DFT results

CeNi$_{4}$Cd (F$\bar{4}$3m), -0.75% uniaxial strain along [001] by PBE => minimum optical phonon frequency ω$_{min}$ at the Γ point (imaginary modes negative) 107.3 cm⁻¹
Y$_{4}$InN$_{5}$ (R$\bar{3}$m) by PBEsol => minimum optical phonon frequency ω$_{min}$ at the Γ point (imaginary modes negative) 78.65 cm⁻¹
Bi$_{2}$O$_{2}$Se (I4/mmm), -1.6% uniaxial strain along [001] by PBE+D3(BJ) => minimum optical phonon frequency ω$_{min}$ at the Γ point (imaginary modes negative) 55.87 cm⁻¹
ordered Ga$_{0.5}$Al$_{0.5}$Sb (P3m1), -1.5% biaxial strain in the (11-20) plane by PET-OMat-S (machine-learned potential) => minimum optical phonon frequency ω$_{min}$ at the Γ point (imaginary modes negative) 41.18 cm⁻¹
SnSi2GeO8 (C2) by r²SCAN => minimum optical phonon frequency ω$_{min}$ at the Γ point (imaginary modes negative) 69.09 cm⁻¹
calcite-type CrBO$_{3}$ by LDA => minimum optical phonon frequency ω$_{min}$ at the Γ point (imaginary modes negative) 274.3 cm⁻¹
Hf$_{2}$ZrSSe$_{5}$ (P3m1) by PET-OMat-S+D3(BJ) (machine-learned potential) => minimum optical phonon frequency ω$_{min}$ at the Γ point (imaginary modes negative) 22.47 cm⁻¹
Ga$_{4}$As$_{3}$ (R$\bar{3}$m) by PET-OMat-S (machine-learned potential) => minimum optical phonon frequency ω$_{min}$ at the Γ point (imaginary modes negative) 26.86 cm⁻¹